DFT results

PET-OMat-S (machine-learned potential) predicts that SbFeO3 (R3c, no. 161) (remark: not the ground state; without LO-TO splitting) has an ω_max(Γ) of 669 cm^-1.
DFT (PBE) gives Al3P2As (Imm2) (remark: without LO-TO splitting) an ω_max(Γ) of 425 cm^-1.
DFT (PBEsol) gives K2RhF6 (P-3m1) (remark: without LO-TO splitting) an ω_max(Γ) of 577 cm^-1.
MACE-MPA-0 (machine-learned potential) predicts that a nanosheet of PbBi2Te4 (remark: without LO-TO splitting) has an ω_max(Γ) of 164 cm^-1.